First-principles data

ordered Hf0.5Ti0.5Si (R-3m), (11-20) surface plane, 5.7 Å film by PBEsol -> E_vac − EF 4.47 eV
ordered Ge0.5Si0.5O2 (P2/c), (001) surface plane, 7.0 Å film by vdW-DF-C09 (remark: doubtful: it includes the strain energy of another functional's geometry) -> specific surface energy 2.11 J m⁻²